First-principles data

According to DFT (r2SCAN), CsY2F7 (Cmmm) has a mass per unit volume of 4.16 g/cm^3, a signed distance to the hull of all other phases (positive above) of 10 meV per atom and a cohesive energy (E_coh) of 5.70 eV per atom.
According to DFT (r2SCAN), ZrAs (Fm-3m) has a mass per unit volume of 6.78 g/cm^3, a signed distance to the hull of all other phases (positive above) of 65 meV per atom, a cohesive energy (E_coh) of 5.55 eV per atom and a density of states at the Fermi energy of 0.50 per eV per atom.
At the DFT (r2SCAN) level, Ti4Pd (I4/mmm) shows a mass per unit volume of 5.98 g/cm^3, a signed distance to the hull of all other phases (positive above) of 40 meV per atom, a cohesive energy (E_coh) of 4.80 eV per atom and a density of states at the Fermi energy of 0.87 per eV per atom.
According to DFT (r2SCAN), Hf4Pd (I4/mmm) has a mass per unit volume of 13.19 g/cm^3, a signed distance to the hull of all other phases (positive above) of 43 meV per atom, a cohesive energy (E_coh) of 6.17 eV per atom and a density of states at the Fermi energy of 0.90 per eV per atom.
At the DFT (r2SCAN) level, ZrIrGe (Pnma) shows a mass per unit volume of 11.75 g/cm^3, a signed distance to the hull of all other phases (positive above) of -96 meV per atom, a cohesive energy (E_coh) of 6.53 eV per atom and a density of states at the Fermi energy of 0.58 per eV per atom.
According to DFT (r2SCAN), MgCd2S3 (Cmc21) has a mass per unit volume of 3.91 g/cm^3, a signed distance to the hull of all other phases (positive above) of 8 meV per atom and a cohesive energy (E_coh) of 3.21 eV per atom.
At the DFT (r2SCAN) level, CuOZr6 (P-1) shows a mass per unit volume of 6.77 g/cm^3, a signed distance to the hull of all other phases (positive above) of 90 meV per atom, a cohesive energy (E_coh) of 5.83 eV per atom and a density of states at the Fermi energy of 0.77 per eV per atom.
According to DFT (r2SCAN), Dy2FeGa6 (Fm-3m) has a mass per unit volume of 8.23 g/cm^3, a signed distance to the hull of all other phases (positive above) of 14 meV per atom and a density of states at the Fermi energy of 0.31 per eV per atom.
At the DFT (r2SCAN) level, GeMnPd (P-62m) shows a mass per unit volume of 8.42 g/cm^3, a signed distance to the hull of all other phases (positive above) of -23 meV per atom, a cohesive energy (E_coh) of 4.14 eV per atom and a density of states at the Fermi energy of 0.41 per eV per atom.
According to DFT (r2SCAN), Al2Ta (Pnma) has a mass per unit volume of 8.13 g/cm^3, a signed distance to the hull of all other phases (positive above) of 40 meV per atom, a cohesive energy (E_coh) of 5.36 eV per atom and a density of states at the Fermi energy of 0.42 per eV per atom.
At the DFT (r2SCAN) level, In2Nb2O7 (P1) shows a mass per unit volume of 5.21 g/cm^3 and a cohesive energy (E_coh) of 5.64 eV per atom.
According to DFT (r2SCAN), GaLaMg (P-62m) has a mass per unit volume of 5.03 g/cm^3, a signed distance to the hull of all other phases (positive above) of -45 meV per atom, a cohesive energy (E_coh) of 3.38 eV per atom and a density of states at the Fermi energy of 0.15 per eV per atom.
According to DFT (r2SCAN), Ti2CS (P63/mmc) has a mass per unit volume of 4.66 g/cm^3, a signed distance to the hull of all other phases (positive above) of -55 meV per atom, a cohesive energy (E_coh) of 6.41 eV per atom and a density of states at the Fermi energy of 0.24 per eV per atom. In the lab, it shows a density of 4.62 g/cm³ (theoretical density from lattice parameters).
At the DFT (r2SCAN) level, hexagonal Si2Ta shows a mass per unit volume of 9.11 g/cm^3, a signed distance to the hull of all other phases (positive above) of -104 meV per atom, a cohesive energy (E_coh) of 6.22 eV per atom and a density of states at the Fermi energy of 0.31 per eV per atom. Measurements on it find a density of 9.08 g/cm³.
According to DFT (r2SCAN), rosiaite (O6PbSb2) has a mass per unit volume of 6.85 g/cm^3, a signed distance to the hull of all other phases (positive above) of -82 meV per atom and a cohesive energy (E_coh) of 4.32 eV per atom.
According to r2SCAN+rVV10, CoBe3 (I4/mmm) has a mass per unit volume of 4.31 g/cm^3, a signed distance to the hull of all other phases (positive above) of -43 meV per atom, a cohesive energy (E_coh) of 4.38 eV per atom and a density of states at the Fermi energy of 0.10 per eV per atom.
At the DFT (r2SCAN) level, Ti2NbB4 (Imm2) shows a mass per unit volume of 5.54 g/cm^3, a signed distance to the hull of all other phases (positive above) of 0 meV per atom, a cohesive energy (E_coh) of 6.78 eV per atom and a density of states at the Fermi energy of 0.26 per eV per atom.
At the DFT (r2SCAN) level, epsilon-Ti2N (P42/mnm) shows a mass per unit volume of 4.95 g/cm^3, a signed distance to the hull of all other phases (positive above) of -53 meV per atom, a cohesive energy (E_coh) of 6.17 eV per atom and a density of states at the Fermi energy of 0.45 per eV per atom. In experiments on Ti2N (P42/mnm), the density is 4.91 g/cm³ (X-ray density).
According to DFT (r2SCAN), NiCuAl (Cmcm) has a mass per unit volume of 7.07 g/cm^3, a signed distance to the hull of all other phases (positive above) of 37 meV per atom, a cohesive energy (E_coh) of 4.46 eV per atom and a density of states at the Fermi energy of 0.26 per eV per atom.
According to DFT (r2SCAN), AlSiW (P3212) has a mass per unit volume of 9.34 g/cm^3, a signed distance to the hull of all other phases (positive above) of 0 meV per atom, a cohesive energy (E_coh) of 5.66 eV per atom and a density of states at the Fermi energy of 0.49 per eV per atom.
At the DFT (r2SCAN) level, La2O4Zn (Cmce) shows a mass per unit volume of 6.88 g/cm^3, a signed distance to the hull of all other phases (positive above) of 57 meV per atom and a cohesive energy (E_coh) of 6.00 eV per atom.
According to DFT (r2SCAN), Ni4Sn2Sr (I4/mcm) has a mass per unit volume of 7.84 g/cm^3, a signed distance to the hull of all other phases (positive above) of 17 meV per atom, a cohesive energy (E_coh) of 4.13 eV per atom and a density of states at the Fermi energy of 0.66 per eV per atom.
According to DFT (r2SCAN), Sr2CaMoO6 (P21/c) has a mass per unit volume of 4.90 g/cm^3, a signed distance to the hull of all other phases (positive above) of -21 meV per atom and a cohesive energy (E_coh) of 5.77 eV per atom.
According to DFT (r2SCAN), Al2GaInO6 (C2/c) has a mass per unit volume of 4.79 g/cm^3, a signed distance to the hull of all other phases (positive above) of 104 meV per atom and a cohesive energy (E_coh) of 5.48 eV per atom.
At the DFT (r2SCAN) level, N2Si (Pa-3) shows a mass per unit volume of 4.26 g/cm^3, a signed distance to the hull of all other phases (positive above) of 378 meV per atom and a cohesive energy (E_coh) of 5.36 eV per atom.
At the DFT (r2SCAN) level, LaAu4In2 (I4/mmm) shows a mass per unit volume of 12.96 g/cm^3, a signed distance to the hull of all other phases (positive above) of 18 meV per atom, a cohesive energy (E_coh) of 3.77 eV per atom and a density of states at the Fermi energy of 0.29 per eV per atom.
According to DFT (r2SCAN), Mo3Ti (Immm) has a mass per unit volume of 8.93 g/cm^3, a signed distance to the hull of all other phases (positive above) of 7 meV per atom, a cohesive energy (E_coh) of 5.53 eV per atom and a density of states at the Fermi energy of 0.63 per eV per atom.
According to DFT (r2SCAN), CaOSZn (P63mc) has a mass per unit volume of 3.69 g/cm^3, a signed distance to the hull of all other phases (positive above) of 5 meV per atom and a cohesive energy (E_coh) of 4.43 eV per atom. As measured, it has a density of 3.66 g/cm³ (hexagonal, calculated from lattice parameters).
At the r2SCAN+rVV10 level, trigonal K3NaO8Se2 shows a mass per unit volume of 3.29 g/cm^3, a signed distance to the hull of all other phases (positive above) of -8 meV per atom and a cohesive energy (E_coh) of 3.88 eV per atom.
According to DFT (r2SCAN), CoLa6Pb2 (Fm-3m) has a mass per unit volume of 7.63 g/cm^3, a signed distance to the hull of all other phases (positive above) of 7 meV per atom, a cohesive energy (E_coh) of 4.25 eV per atom and a density of states at the Fermi energy of 0.60 per eV per atom.
According to r2SCAN+rVV10, SrNi2As2 (I4/mmm) has a mass per unit volume of 6.60 g/cm^3, a signed distance to the hull of all other phases (positive above) of -8 meV per atom, a cohesive energy (E_coh) of 4.32 eV per atom and a density of states at the Fermi energy of 0.63 per eV per atom.
According to DFT (r2SCAN), NaSe2Sn (P-1) (treated as non-magnetic) has a mass per unit volume of 4.09 g/cm^3 and a cohesive energy (E_coh) of 3.13 eV per atom.